2H-molybdenum disulfide
functional: BSE on r2SCAN
X-ray linear dichroism (XLD) at the sulfur K edge: 0.38 Mb
E_CBM − E_peak for the first S K-edge XANES peak (BSE): 0.2 eV

orthorhombic trifluorosulfonium tetrafluoroborate ((SF3)(BF4)) (Pnma)
functional: BSE on r2SCAN
X-ray linear dichroism (XLD) at the sulfur K edge: 2.02 Mb
E_CBM − E_peak for the first S K-edge XANES peak (BSE): 7.4 eV